First-principles data

crystal & symmetry & case & functional & remark & result & observed \\
\hline
SrNiLiGa & R3m & - & MACE-MPA-0 (machine-learned potential) & - & enthalpy of formation -0.29 eV per atom & - \\
Ag$_4$As$_3$Ba$_2$Ca$_2$P & Cm & - & PET-MAD-S 1.6 (machine-learned potential) & - & S-wave velocity of the polycrystalline material 2.323 km/s; Debye temperature from elastic wave velocities 264.6 K & - \\
NiRu & R$\bar{3}$m & - & HISS & - & cell volume per atom 11.9 Å³ per atom & - \\
Mg$_2$S$_4$Si & Fd$\bar{3}$m & - & DFT (PBEsol) & doubtful & total (electronic + ionic) dielectric constant 11.5 & - \\
TaGa & Cmmm & - & DFT (PBEsol) & - & cell volume per atom 16.1 Å³ per atom & - \\
CoSiV & F$\bar{4}$3m & - & TASK & doubtful & direction-averaged hole mass m$_h$ (harmonic mean) 1.280 m₀ & - \\
CGe$_4$Si & P3m1 & +0.75% uniaxial strain along [1-100] & GFN1-xTB (tight binding) & without LO-TO splitting & highest phonon wavenumber at q = 0 (without LO–TO splitting) 528 cm-1 & - \\
HfPtCu2 & P4/mmm & - & DFT (r2SCAN) & - & volumetric mass density 13.82 g/cc; average nearest-neighbor distance 2.714 angstrom; cell parameter a 3.838 angstrom; length of lattice vector c 4.083 angstrom; mean bond length between the Cu site and its 12 nearest neighbours 2.773 angstrom & - \\
C$_2$VW & R$\bar{3}$m & - & vdW-DF3-opt1 & - & electronic density of states near the Fermi level (within about 0.2 eV) 0.530 states/eV per atom; average v$_F$ 5.632 10⁵ m/s & - \\
InIr$_2$Zr & P4/mmm & - & hybrid DFT (HSE06) & without LO-TO splitting & highest phonon wavenumber at q = 0 (without LO–TO splitting) 213 cm-1 & - \\
MgPt2 & P-62m & - & DFT (PBEsol) & - & enthalpy of formation -0.56 eV per atom & - \\
AlB2-type B$_2$Mn & - & -0.75% uniaxial strain along [1-100] & DFT (r2SCAN) & - & electronic density of states near the Fermi level (within about 0.4 eV) 0.146 states/eV per atom; maximum zone-centre vibrational frequency of the computational cell 923.4 cm-1; maximum local spin moment 2.977 μ_B; strain energy per atom 0.740 meV/atom; longitudinal stress in uniaxial tension (+) or compression (−) -4.031 GPa & unstrained B2Mn (P6/mmm): ordered moment = 2.6 μB (for Mn, 77 K) \\
montroydite (HgO) & - & -2% biaxial strain in the (001) plane & HSE06+D3 & - & calculated energy band gap 2.59 eV & unstrained HgO (Pnma): band gap = 2.2 eV \\
Al$_2$MgO$_6$Zr & P$\bar{3}$m1 & - & DFT (r2SCAN) & - & volumetric mass density 4.177 g/cc; average nearest-neighbor distance 1.896 angstrom; cell parameter a 3.286 angstrom; length of lattice vector c 11.29 angstrom; mean bond length between the Mg site and its 6 nearest neighbours 2.169 angstrom & - \\
CdSiBi2 & I-42d & +2% uniaxial strain along [100], other dimensions held & DFT (r2SCAN) & - & calculated energy band gap 0.00 eV & - \\
Ca$_2$Ge$_3$Ru$_4$SiSr$_2$ & I4mm & +0.8% biaxial strain in the (001) plane & DFT (r2SCAN) & - & wavenumber of the lowest-lying optical phonon at the Brillouin zone centre (negative if imaginary) 100.3 cm-1 & - \\